Relaxed structures from a DFT study of Re on Ag's site at the 1/2⟨110⟩ edge dislocation in Ag (Fm-3m)

They can include metastable forms and reference structures, such as a clean host or a free molecule. Learned potentials proposed many of the starting structures, and made any amorphous part.

The defect in the dipole's cell (Ag743Re), relaxed in PBEsol with the first 502 atoms held:
744
Lattice="44.7243 0 0 0.0742 28.0606 2.4825 0 0 9.93" pbc="T T T"
Ag 17.828 1.309 0.727
Ag 14.84 1.382 0.706
Ag 21.371 8.113 0.733
Ag 26.768 0.944 0.816
Ag 29.738 0.881 0.825
Ag 32.713 0.858 0.827
Ag 35.686 0.871 0.828
Ag 38.652 0.923 0.821
Ag 41.619 1.02 0.801
Ag 23.794 1.052 0.793
Ag 20.813 1.187 0.76
Ag 2.205 8.219 0.763
Ag 18.615 8.267 0.823
Ag 4.942 8.344 0.886
Ag 15.89 8.344 0.969
Ag 7.666 8.354 1.034
Ag 10.408 8.318 1.119
Ag 13.159 8.323 1.093
Ag 7.291 3.689 1.427
Ag 10.323 3.689 1.405
Ag 13.361 3.683 1.412
Ag 16.388 3.652 1.448
Ag 22.384 3.413 1.539
Ag 1.283 3.509 1.516
Ag 19.396 3.549 1.497
Ag 4.277 3.631 1.471
Ag 28.517 10.221 1.529
Ag 31.339 10.193 1.513
Ag 34.165 10.188 1.512
Ag 36.99 10.206 1.524
Ag 39.812 10.262 1.542
Ag 28.304 3.215 1.581
Ag 31.247 3.175 1.585
Ag 34.188 3.17 1.587
Ag 37.128 3.201 1.586
Ag 25.353 3.294 1.567
Ag 40.073 3.27 1.574
Ag 43.03 3.377 1.551
Ag 25.702 10.288 1.553
Ag 22.903 10.407 1.585
Ag 42.62 10.367 1.566
Ag 20.121 10.562 1.635
Ag 39.712 17.345 1.584
Ag 25.831 17.373 1.585
Ag 17.342 10.686 1.708
Ag 23.053 17.515 1.652
Ag 20.268 17.665 1.696
Ag 17.464 17.769 1.726
Ag 14.562 10.723 1.789
Ag 8.808 5.973 2.09
Ag 11.844 5.965 2.076
Ag 14.892 5.957 2.115
Ag 32.773 19.72 2.148
Ag 17.975 5.896 2.209
Ag 5.738 5.956 2.161
Ag 30.025 19.703 2.204
Ag 35.52 19.691 2.205
Ag 41.464 5.625 2.344
Ag 23.972 5.651 2.331
Ag 44.409 5.737 2.311
Ag 21.005 5.773 2.288
Ag 2.676 5.865 2.253
Ag 32.761 12.556 2.338
Ag 27.299 19.698 2.344
Ag 38.246 19.675 2.345
Ag 29.819 5.511 2.363
Ag 32.726 5.492 2.366
Ag 35.631 5.503 2.367
Ag 38.542 5.545 2.361
Ag 26.904 5.562 2.354
Ag 27.154 12.611 2.386
Ag 29.958 12.569 2.353
Ag 35.565 12.558 2.35
Ag 38.371 12.588 2.378
Ag 24.356 12.707 2.422
Ag 41.173 12.672 2.41
Ag 21.567 12.853 2.458
Ag 18.78 12.996 2.5
Ag 24.57 19.807 2.48
Ag 40.269 26.726 2.541
Ag 25.29 26.754 2.535
Ag 22.306 26.885 2.501
Ag 19.326 27.015 2.471
Ag 16.354 27.112 2.452
Ag 15.985 13.076 2.55
Ag 21.801 19.961 2.551
Ag 18.983 20.08 2.573
Ag 31.277 26.631 2.572
Ag 34.289 26.625 2.573
Ag 37.287 26.649 2.564
Ag 28.276 26.666 2.561
Ag 19.32 1.252 3.226
Ag 13.339 1.399 3.183
Ag 16.335 1.353 3.197
Ag 31.307 7.837 3.17
Ag 34.17 7.833 3.171
Ag 25.595 7.933 3.179
Ag 28.447 7.867 3.174
Ag 37.033 7.854 3.174
Ag 39.893 7.911 3.177
Ag 22.768 8.042 3.195
Ag 42.737 8.008 3.181
Ag 0.821 8.142 3.21
Ag 28.582 14.949 3.192
Ag 31.373 14.935 3.154
Ag 34.161 14.929 3.153
Ag 36.953 14.933 3.188
Ag 25.787 15.014 3.243
Ag 39.749 14.986 3.238
Ag 28.253 0.907 3.305
Ag 31.225 0.865 3.309
Ag 34.2 0.86 3.31
Ag 37.169 0.891 3.308
Ag 25.282 0.993 3.289
Ag 40.134 0.966 3.295
Ag 22.304 1.118 3.26
Ag 43.105 1.082 3.269
Ag 19.987 8.192 3.252
Ag 3.578 8.291 3.299
Ag 22.998 15.146 3.287
Ag 20.211 15.298 3.324
Ag 17.251 8.322 3.375
Ag 6.304 8.363 3.445
Ag 17.415 15.407 3.36
Ag 20.63 22.358 3.43
Ag 17.692 22.455 3.404
Ag 14.527 8.338 3.522
Ag 23.609 22.231 3.481
Ag 9.034 8.334 3.572
Ag 11.785 8.315 3.603
Ag 26.657 22.117 3.568
Ag 38.895 22.092 3.571
Ag 29.737 22.073 3.653
Ag 32.779 22.068 3.678
Ag 35.819 22.06 3.653
Ag 5.781 3.67 3.93
Ag 8.806 3.692 3.894
Ag 11.843 3.686 3.887
Ag 14.876 3.675 3.91
Ag 32.771 17.316 3.92
Ag 35.542 17.3 3.949
Ag 23.871 3.349 4.037
Ag 41.549 3.32 4.047
Ag 44.516 3.442 4.017
Ag 20.892 3.481 4.002
Ag 2.778 3.575 3.977
Ag 17.894 3.609 3.955
Ag 27.108 10.249 4.022
Ag 29.928 10.204 4.002
Ag 32.752 10.188 3.993
Ag 35.578 10.193 3.999
Ag 38.402 10.228 4.015
Ag 24.3 10.341 4.05
Ag 41.218 10.309 4.035
Ag 27.222 17.332 4.026
Ag 30.001 17.311 3.951
Ag 38.321 17.31 4.025
Ag 26.83 3.249 4.058
Ag 29.776 3.19 4.066
Ag 32.718 3.168 4.068
Ag 35.658 3.181 4.069
Ag 38.599 3.23 4.064
Ag 44.016 10.436 4.065
Ag 21.511 10.482 4.09
Ag 24.442 17.438 4.104
Ag 18.733 10.634 4.151
Ag 15.952 10.715 4.233
Ag 21.663 17.594 4.159
Ag 18.868 17.723 4.195
Ag 22.225 24.591 4.223
Ag 19.252 24.716 4.192
Ag 13.175 10.72 4.3
Ag 31.262 24.349 4.346
Ag 34.299 24.343 4.347
Ag 28.23 24.369 4.316
Ag 37.328 24.352 4.319
Ag 25.218 24.456 4.268
Ag 16.433 5.937 4.64
Ag 7.278 5.972 4.6
Ag 10.327 5.968 4.559
Ag 13.363 5.963 4.571
Ag 31.397 19.716 4.645
Ag 34.149 19.71 4.645
Ag 19.499 5.839 4.736
Ag 4.199 5.92 4.693
Ag 28.363 5.532 4.842
Ag 31.273 5.498 4.847
Ag 34.178 5.494 4.849
Ag 37.086 5.52 4.848
Ag 25.441 5.602 4.827
Ag 40.001 5.581 4.837
Ag 22.495 5.708 4.795
Ag 42.932 5.678 4.812
Ag 1.173 5.801 4.769
Ag 31.359 12.56 4.825
Ag 34.163 12.555 4.823
Ag 36.968 12.568 4.845
Ag 28.661 19.69 4.751
Ag 36.885 19.673 4.752
Ag 28.556 12.584 4.85
Ag 39.773 12.623 4.877
Ag 25.754 12.651 4.886
Ag 22.96 12.776 4.922
Ag 25.937 19.738 4.901
Ag 17.839 27.069 4.942
Ag 20.174 12.93 4.96
Ag 17.383 13.045 5.007
Ag 23.192 19.886 5.006
Ag 20.397 20.026 5.048
Ag 26.782 26.703 5.033
Ag 38.779 26.68 5.037
Ag 23.798 26.817 5.001
Ag 20.815 26.952 4.968
Ag 29.774 26.643 5.051
Ag 32.783 26.625 5.056
Ag 35.791 26.632 5.053
Ag 32.767 14.932 5.63
Ag 35.556 14.927 5.65
Ag 20.813 1.187 5.725
Ag 17.828 1.309 5.692
Ag 14.84 1.382 5.671
Ag 29.877 7.848 5.654
Ag 32.739 7.832 5.652
Ag 35.602 7.84 5.655
Ag 27.019 7.895 5.659
Ag 38.464 7.878 5.658
Ag 24.177 7.982 5.667
Ag 41.318 7.954 5.66
Ag 21.371 8.113 5.698
Ag 44.147 8.07 5.673
Ag 2.206 8.219 5.728
Ag 29.979 14.938 5.652
Ag 38.352 14.95 5.695
Ag 27.184 14.973 5.7
Ag 24.391 15.073 5.749
Ag 26.768 0.944 5.781
Ag 29.738 0.881 5.79
Ag 32.713 0.858 5.792
Ag 35.686 0.87 5.793
Ag 38.651 0.923 5.786
Ag 41.619 1.02 5.766
Ag 23.794 1.052 5.758
Ag 18.615 8.267 5.788
Ag 21.605 15.224 5.789
Ag 18.814 15.36 5.824
Ag 4.942 8.344 5.851
Ag 15.89 8.344 5.934
Ag 22.113 22.297 5.934
Ag 19.157 22.411 5.897
Ag 7.666 8.354 5.999
Ag 25.123 22.168 6.002
Ag 10.408 8.318 6.084
Ag 13.159 8.323 6.058
Ag 28.201 22.086 6.099
Ag 37.353 22.067 6.1
Ag 31.261 22.07 6.155
Ag 34.295 22.064 6.155
Ag 4.277 3.631 6.436
Ag 7.291 3.689 6.392
Ag 10.324 3.689 6.37
Ag 13.361 3.683 6.378
Ag 16.388 3.652 6.413
Ag 31.386 17.315 6.411
Ag 34.156 17.31 6.41
Ag 28.304 3.215 6.546
Ag 25.353 3.294 6.532
Ag 40.073 3.27 6.54
Ag 22.384 3.413 6.504
Ag 43.03 3.377 6.516
Ag 1.283 3.509 6.481
Ag 19.396 3.549 6.462
Ag 28.517 10.221 6.494
Ag 31.34 10.193 6.478
Ag 34.165 10.188 6.477
Ag 36.99 10.206 6.489
Ag 25.702 10.289 6.518
Ag 39.812 10.262 6.507
Ag 42.62 10.367 6.531
Ag 28.612 17.314 6.467
Ag 36.931 17.296 6.466
Ag 39.712 17.345 6.549
Ag 25.831 17.373 6.55
Ag 31.247 3.175 6.55
Ag 34.188 3.17 6.552
Ag 37.128 3.201 6.55
Ag 22.903 10.407 6.55
Ag 20.121 10.562 6.6
Ag 23.053 17.515 6.617
Ag 17.343 10.687 6.673
Ag 20.268 17.665 6.661
Ag 17.464 17.769 6.691
Ag 23.719 24.522 6.727
Ag 20.736 24.657 6.689
Ag 17.773 24.765 6.664
Ag 14.563 10.723 6.754
Ag 32.781 24.347 6.833
Ag 35.816 24.342 6.819
Ag 26.722 24.403 6.775
Ag 29.744 24.354 6.817
Ag 38.835 24.379 6.779
Ag 11.843 5.965 7.041
Ag 5.738 5.956 7.126
Ag 8.807 5.973 7.055
Ag 14.893 5.957 7.08
Ag 32.773 19.72 7.113
Ag 2.676 5.865 7.218
Ag 17.974 5.896 7.174
Ag 30.026 19.703 7.169
Ag 35.52 19.691 7.17
Ag 29.819 5.511 7.328
Ag 32.726 5.492 7.331
Ag 35.631 5.503 7.332
Ag 38.542 5.546 7.326
Ag 26.904 5.562 7.319
Ag 41.464 5.625 7.309
Ag 23.972 5.651 7.296
Ag 44.409 5.737 7.276
Ag 21.005 5.773 7.252
Ag 29.958 12.569 7.318
Ag 32.761 12.556 7.303
Ag 35.565 12.558 7.314
Ag 38.371 12.589 7.343
Ag 27.299 19.698 7.309
Ag 38.246 19.675 7.31
Ag 27.154 12.611 7.351
Ag 24.356 12.707 7.386
Ag 41.173 12.673 7.375
Ag 21.567 12.853 7.423
Ag 24.57 19.807 7.445
Ag 19.326 27.015 7.436
Ag 16.354 27.112 7.416
Ag 18.78 12.996 7.465
Ag 15.985 13.076 7.515
Ag 21.801 19.961 7.516
Ag 18.983 20.08 7.538
Ag 31.277 26.631 7.537
Ag 34.289 26.625 7.538
Ag 37.287 26.649 7.529
Ag 28.276 26.666 7.526
Ag 40.269 26.726 7.506
Ag 25.29 26.754 7.5
Ag 22.306 26.885 7.466
Ag 13.339 1.398 8.148
Ag 31.307 7.837 8.135
Ag 34.17 7.833 8.136
Ag 25.595 7.933 8.144
Ag 28.447 7.867 8.139
Ag 37.033 7.854 8.139
Ag 39.893 7.911 8.141
Ag 42.737 8.008 8.146
Ag 31.374 14.934 8.119
Ag 34.161 14.929 8.118
Ag 22.304 1.118 8.225
Ag 43.105 1.082 8.234
Ag 19.32 1.252 8.191
Ag 16.335 1.353 8.162
Ag 22.768 8.043 8.16
Ag 0.821 8.142 8.175
Ag 19.987 8.192 8.217
Ag 28.582 14.949 8.157
Ag 36.954 14.932 8.153
Ag 25.787 15.014 8.208
Ag 39.749 14.986 8.203
Ag 28.253 0.907 8.27
Ag 31.225 0.865 8.274
Ag 34.2 0.86 8.275
Ag 37.169 0.891 8.273
Ag 25.282 0.993 8.254
Ag 40.134 0.966 8.26
Ag 3.578 8.291 8.264
Ag 17.251 8.322 8.34
Ag 22.998 15.146 8.252
Ag 20.211 15.298 8.289
Ag 17.414 15.407 8.325
Ag 6.304 8.363 8.41
Ag 23.609 22.231 8.445
Ag 20.63 22.358 8.395
Ag 17.692 22.455 8.369
Ag 9.034 8.333 8.537
Ag 14.527 8.338 8.487
Ag 26.657 22.117 8.533
Ag 38.895 22.092 8.536
Ag 11.785 8.315 8.568
Ag 29.736 22.073 8.618
Ag 32.778 22.068 8.644
Ag 35.819 22.06 8.618
Ag 2.778 3.575 8.942
Ag 17.894 3.609 8.92
Ag 5.782 3.67 8.895
Ag 8.805 3.692 8.86
Ag 11.843 3.686 8.852
Ag 14.877 3.675 8.874
Ag 30 17.311 8.915
Ag 32.771 17.316 8.884
Ag 35.542 17.3 8.913
Ag 26.83 3.249 9.023
Ag 29.776 3.19 9.031
Ag 32.718 3.168 9.033
Ag 35.658 3.181 9.034
Ag 38.599 3.23 9.029
Ag 23.871 3.349 9.002
Ag 41.55 3.319 9.012
Ag 44.516 3.442 8.982
Ag 20.893 3.481 8.967
Ag 27.108 10.249 8.987
Ag 29.928 10.204 8.967
Ag 32.752 10.188 8.958
Ag 35.578 10.193 8.964
Ag 38.402 10.228 8.98
Ag 24.3 10.341 9.015
Ag 41.218 10.309 9
Ag 44.016 10.436 9.03
Ag 27.222 17.332 8.99
Ag 38.321 17.309 8.989
Ag 21.51 10.483 9.055
Ag 18.732 10.634 9.116
Ag 24.442 17.438 9.068
Ag 21.663 17.594 9.123
Ag 15.952 10.715 9.198
Ag 18.868 17.723 9.159
Ag 25.218 24.456 9.233
Ag 22.225 24.591 9.188
Ag 19.252 24.716 9.157
Ag 13.175 10.721 9.265
Ag 31.262 24.349 9.311
Ag 34.3 24.343 9.312
Ag 28.231 24.369 9.281
Ag 37.328 24.352 9.284
Ag 10.328 5.968 9.524
Ag 13.363 5.963 9.535
Ag 16.434 5.937 9.606
Ag 7.278 5.973 9.566
Ag 31.397 19.716 9.609
Ag 34.149 19.71 9.609
Ag 1.173 5.801 9.734
Ag 19.5 5.839 9.701
Ag 4.199 5.92 9.658
Ag 28.661 19.69 9.715
Ag 36.885 19.673 9.716
Ag 28.363 5.532 9.807
Ag 31.273 5.498 9.812
Ag 34.178 5.494 9.814
Ag 37.086 5.52 9.813
Ag 25.441 5.602 9.792
Ag 40.001 5.581 9.802
Ag 22.495 5.708 9.76
Ag 42.932 5.678 9.777
Ag 28.556 12.584 9.816
Ag 31.36 12.56 9.79
Ag 34.163 12.555 9.788
Ag 36.968 12.568 9.81
Ag 39.773 12.623 9.842
Ag 25.754 12.651 9.851
Ag 22.961 12.776 9.887
Ag 20.174 12.93 9.925
Ag 25.937 19.739 9.865
Ag 20.815 26.952 9.932
Ag 17.839 27.069 9.906
Ag 17.383 13.045 9.972
Ag 23.192 19.886 9.97
Ag 20.397 20.026 10.012
Ag 29.774 26.643 10.015
Ag 32.783 26.625 10.02
Ag 35.791 26.632 10.017
Ag 26.782 26.703 9.997
Ag 38.779 26.68 10.001
Ag 23.798 26.817 9.965
Ag 29.877 7.848 10.619
Ag 32.739 7.832 10.617
Ag 35.602 7.84 10.62
Ag 27.019 7.895 10.624
Ag 38.464 7.878 10.623
Ag 24.177 7.982 10.632
Ag 41.318 7.954 10.625
Ag 44.147 8.07 10.638
Ag 29.979 14.938 10.616
Ag 32.767 14.932 10.595
Ag 35.557 14.928 10.613
Ag 38.352 14.95 10.66
Ag 27.184 14.973 10.664
Ag 24.391 15.073 10.713
Ag 21.605 15.224 10.753
Ag 18.814 15.36 10.788
Ag 22.113 22.297 10.898
Ag 19.158 22.411 10.861
Ag 25.123 22.168 10.966
Ag 28.2 22.085 11.064
Ag 31.261 22.07 11.119
Ag 34.295 22.064 11.119
Ag 37.354 22.067 11.065
Ag 28.612 17.314 11.432
Ag 31.387 17.315 11.375
Ag 34.156 17.31 11.374
Ag 36.93 17.296 11.43
Ag 17.773 24.765 11.628
Ag 26.722 24.403 11.739
Ag 38.835 24.379 11.743
Ag 23.719 24.522 11.691
Ag 20.736 24.657 11.653
Ag 32.781 24.346 11.797
Ag 35.816 24.342 11.783
Ag 29.744 24.354 11.781
Ag 2.853 1.275 0.74
Ag 5.831 1.369 0.713
Ag 8.821 1.404 0.701
Ag 11.834 1.407 0.699
Ag 44.595 1.149 0.772
Ag 0.684 10.511 1.604
Ag 3.463 10.662 1.665
Ag 6.243 10.736 1.747
Ag 42.491 17.479 1.653
Ag 0.55 17.631 1.696
Ag 3.345 17.741 1.727
Ag 6.169 17.848 1.719
Ag 14.645 17.824 1.748
Ag 9.019 10.733 1.814
Ag 11.79 10.717 1.832
Ag 9.003 17.838 1.76
Ag 11.821 17.845 1.759
Ag 43.965 12.809 2.443
Ag 7.435 27.147 2.447
Ag 10.407 27.175 2.444
Ag 13.382 27.161 2.446
Ag 2.026 12.958 2.479
Ag 4.819 13.072 2.524
Ag 40.98 19.775 2.481
Ag 4.706 20.142 2.55
Ag 43.251 26.847 2.509
Ag 1.505 26.979 2.478
Ag 4.475 27.082 2.458
Ag 7.613 13.111 2.573
Ag 10.405 13.103 2.602
Ag 13.192 13.099 2.594
Ag 43.751 19.925 2.556
Ag 1.847 20.05 2.57
Ag 7.531 20.189 2.552
Ag 10.403 20.202 2.579
Ag 13.269 20.192 2.584
Ag 16.132 20.155 2.579
Ag 1.361 1.216 3.239
Ag 4.341 1.33 3.21
Ag 7.324 1.394 3.19
Ag 10.328 1.41 3.181
Ag 42.54 15.107 3.281
Ag 0.603 15.261 3.318
Ag 3.395 15.385 3.348
Ag 6.198 15.468 3.374
Ag 9.003 15.479 3.406
Ag 11.806 15.478 3.414
Ag 14.611 15.46 3.394
Ag 0.201 22.323 3.434
Ag 3.142 22.426 3.405
Ag 6.051 22.507 3.408
Ag 8.953 22.532 3.388
Ag 11.862 22.538 3.388
Ag 14.773 22.514 3.39
Ag 41.943 22.197 3.484
Ag 2.074 10.591 4.115
Ag 41.102 17.404 4.104
Ag 4.853 10.709 4.187
Ag 43.881 17.557 4.161
Ag 1.95 17.695 4.196
Ag 4.761 17.795 4.204
Ag 7.582 17.841 4.222
Ag 10.406 17.848 4.244
Ag 13.233 17.837 4.239
Ag 16.056 17.801 4.22
Ag 43.331 24.554 4.23
Ag 1.579 24.681 4.195
Ag 4.53 24.781 4.184
Ag 7.472 24.842 4.175
Ag 16.297 24.804 4.173
Ag 10.409 24.863 4.165
Ag 13.351 24.852 4.169
Ag 7.633 10.738 4.268
Ag 10.405 10.721 4.314
Ag 40.338 24.426 4.272
Ag 42.57 12.735 4.909
Ag 0.634 12.888 4.943
Ag 39.611 19.711 4.901
Ag 5.954 27.127 4.934
Ag 14.869 27.142 4.929
Ag 8.921 27.169 4.929
Ag 11.894 27.171 4.927
Ag 3.422 13.024 4.984
Ag 6.216 13.095 5.031
Ag 42.358 19.85 5.009
Ag 41.76 26.783 5.007
Ag 44.742 26.914 4.975
Ag 2.989 27.039 4.951
Ag 9.009 13.109 5.075
Ag 11.797 13.103 5.086
Ag 14.588 13.091 5.057
Ag 0.432 19.993 5.051
Ag 3.27 20.101 5.058
Ag 17.559 20.122 5.059
Ag 6.117 20.168 5.061
Ag 8.971 20.198 5.064
Ag 11.836 20.2 5.066
Ag 14.702 20.178 5.063
Ag 44.594 1.15 5.737
Ag 2.852 1.275 5.707
Ag 5.831 1.368 5.68
Ag 8.822 1.404 5.667
Ag 11.835 1.408 5.664
Ag 41.147 15.039 5.744
Ag 43.934 15.184 5.783
Ag 1.998 15.329 5.818
Ag 4.796 15.432 5.843
Ag 16.013 15.439 5.861
Ag 7.601 15.475 5.874
Ag 10.405 15.481 5.898
Ag 13.208 15.471 5.889
Ag 43.44 22.262 5.937
Ag 1.672 22.379 5.898
Ag 4.595 22.465 5.89
Ag 7.506 22.518 5.882
Ag 10.41 22.54 5.868
Ag 13.318 22.531 5.87
Ag 16.231 22.489 5.878
Ag 40.429 22.137 6.006
Ag 0.685 10.513 6.569
Ag 3.464 10.661 6.631
Ag 42.491 17.479 6.619
Ag 6.243 10.735 6.713
Ag 0.553 17.631 6.663
Ag 3.358 17.752 6.686
Ag 6.17 17.812 6.691
Ag 8.99 17.848 6.72
Ag 11.819 17.845 6.725
Ag 14.645 17.823 6.714
Ag 41.836 24.488 6.732
Ag 0.095 24.62 6.695
Ag 3.054 24.738 6.67
Ag 6.002 24.808 6.661
Ag 14.825 24.833 6.653
Ag 8.943 24.859 6.652
Ag 11.88 24.862 6.65
Ag 9.019 10.733 6.78
Ag 11.79 10.718 6.796
Ag 43.965 12.809 7.407
Ag 2.027 12.959 7.446
Ag 40.979 19.775 7.447
Ag 1.502 26.982 7.446
Ag 4.474 27.084 7.422
Ag 7.436 27.149 7.412
Ag 10.409 27.177 7.411
Ag 13.382 27.162 7.41
Ag 4.819 13.073 7.489
Ag 7.613 13.112 7.538
Ag 43.751 19.925 7.518
Ag 1.847 20.052 7.543
Ag 13.269 20.193 7.547
Ag 16.132 20.155 7.544
Ag 43.251 26.848 7.473
Ag 10.404 13.104 7.569
Ag 13.192 13.1 7.559
Ag 4.703 20.138 7.568
Ag 7.531 20.186 7.571
Ag 10.404 20.203 7.552
Ag 10.325 1.408 8.145
Ag 1.363 1.213 8.203
Ag 4.342 1.328 8.174
Ag 7.324 1.392 8.154
Ag 42.542 15.108 8.247
Ag 0.604 15.26 8.284
Ag 3.4 15.396 8.315
Ag 6.198 15.467 8.345
Ag 8.97 22.542 8.349
Ag 8.999 15.489 8.373
Ag 11.806 15.478 8.379
Ag 14.61 15.461 8.359
Ag 41.947 22.197 8.449
Ag 0.198 22.323 8.401
Ag 3.124 22.435 8.368
Ag 6.054 22.47 8.38
Ag 11.864 22.539 8.354
Ag 14.771 22.514 8.356
Ag 2.074 10.59 9.08
Ag 41.104 17.405 9.069
Ag 43.885 17.558 9.126
Ag 4.533 24.772 9.143
Ag 7.47 24.832 9.135
Ag 16.298 24.804 9.14
Ag 10.413 24.866 9.136
Ag 13.354 24.853 9.132
Ag 4.853 10.711 9.152
Ag 7.633 10.74 9.233
Ag 1.957 17.698 9.159
Ag 4.774 17.818 9.185
Ag 13.229 17.839 9.204
Ag 16.054 17.802 9.186
Ag 7.568 17.866 9.202
Ag 10.4 17.85 9.208
Ag 40.338 24.426 9.238
Ag 43.328 24.556 9.194
Ag 1.576 24.685 9.166
Ag 10.405 10.722 9.279
Ag 42.57 12.735 9.873
Ag 0.633 12.886 9.908
Ag 3.422 13.027 9.948
Ag 39.609 19.709 9.866
Ag 44.739 26.916 9.941
Ag 2.993 27.034 9.915
Ag 5.955 27.122 9.898
Ag 14.87 27.142 9.894
Ag 8.918 27.163 9.893
Ag 11.896 27.173 9.893
Ag 6.216 13.1 9.997
Ag 9.008 13.113 10.039
Ag 14.588 13.092 10.022
Ag 42.357 19.851 9.974
Ag 0.433 19.994 10.016
Ag 3.292 20.1 10.024
Ag 17.561 20.122 10.024
Re 6.116 20.164 10.023
Ag 8.947 20.198 10.029
Ag 11.834 20.2 10.031
Ag 14.702 20.178 10.029
Ag 41.759 26.784 9.972
Ag 11.798 13.101 10.051
Ag 41.146 15.038 10.707
Ag 43.932 15.183 10.749
Ag 1.997 15.328 10.779
Ag 4.797 15.439 10.81
Ag 16.014 15.439 10.824
Ag 7.599 15.483 10.841
Ag 4.617 22.44 10.836
Ag 7.488 22.493 10.83
Ag 10.405 22.538 10.835
Ag 13.315 22.529 10.836
Ag 16.23 22.488 10.842
Ag 10.406 15.479 10.859
Ag 13.21 15.47 10.855
Ag 43.441 22.261 10.904
Ag 1.677 22.378 10.865
Ag 40.428 22.137 10.969
Ag 3.065 24.727 11.631
Ag 6.002 24.808 11.621
Ag 8.934 24.848 11.614
Ag 14.823 24.832 11.617
Ag 11.88 24.862 11.615
Ag 41.837 24.487 11.697
Ag 0.095 24.62 11.659
